bare (111) face of copper, reaction Ru(chd)(CO)3 → Ru(chd)(CO)2* + CO* (Ru(chd)(CO)3 = tricarbonyl(1,3-cyclohexadiene)ruthenium) at a full inhibitor layer of acetylacetone (enol) (bound by Hacac → C5H7O2* + ½ H2; 2.7 per nm²), 1.48 nm² supercell / optB88-vdW//r2SCAN+rVV10 (remark: not checked against measurements; an unconfirmed saddle; the inhibitors move aside, over an unknown barrier) / transition-state energy relative to the separated reactants 0.67 eV / Ea from the adsorbed state 1.16 eV / shift of the transition-state energy by the inhibitor, inhibited less uninhibited surface, each at its best site 1.16 eV
bare CoSi2(111), ending in a Si-Co-Si trilayer, HfCl4 adsorbed on a full inhibitor layer of aniline (bound by aniline → C6H6N* + H*; 3.6 per nm²), less one molecule per cell,, 1.10 nm² cell / transition-state theory on r2SCAN+rVV10 (remark: not checked against measurements; with estimated vibrations) / Arrhenius activation energy Ea,des for desorption of the intact molecule, T = 250 °C 1.20 eV / log10(A_des / s⁻¹) for molecular desorption at 250 °C 16.9 / log10 of the first-order rate constant for molecular desorption in s⁻¹ at 150 °C 2.6 / log10 of the first-order rate constant for molecular desorption in s⁻¹ at 250 °C 5.4 / log10 of the first-order rate constant for molecular desorption in s⁻¹ at 350 °C 7.2
amorphous HfO2 with 6.7 OH/nm², reaction O-H* + Hf(NMe2)4 → O-Hf(NMe2)3* + HNMe2 (Hf(NMe2)4 = tetrakis(dimethylamido)hafnium) at a full inhibitor layer of (dimethylamino)dimethyl(3,3,3-trifluoropropyl)silane (bound by SiMe2(C2H4CF3)(NMe2) + H* → SiC5H10F3* + C2H7N; 1.7 per nm²), supercell area 1.19 nm², p_gas = 10 Pa / transition-state theory on rev-vdW-DF2//r2SCAN+rVV10 (remark: not checked against measurements; a surface atom is drawn up, over an unknown barrier; from a constrained structure, not a true saddle; one patch of a glass that a learned potential made; the top may be a constrained point on the way into the layer; with estimated vibrations) / Arrhenius activation energy for reaction from the adsorbed state (250 °C) 0.98 eV / log10 of the first-order rate constant for reaction of the adsorbed species, in s⁻¹, at 250 °C -0.1 / log kb (base 10, backward reaction, s⁻¹) at 250 °C 8.0 / log10 of the probability of reaction per gas-surface collision at 250 °C -14.0
amorphous MoO3 with 4.1 OH per nm² (a model of molybdenum's native oxide), carrying the product of O-H* + Ru(EtCp)2 → O-Ru(EtCp)* + EtCpH, reaction Ru(EtCp)* + H2 → RuH(EtCp)* + H* (with that H on an atom that held the fragment), 1.46 nm² cell / optB88-vdW//r2SCAN+rVV10 (remark: not checked against measurements; one patch of a glass that a learned potential made; the reference surface relaxed to a lower form) / ΔEr for forming the adsorbed products from the non-interacting reactants 0.00 eV